Calculated properties

twin boundary on the (21-34) plane of hcp Os / r2SCAN / minimum Os-Os distance: 2.46 Å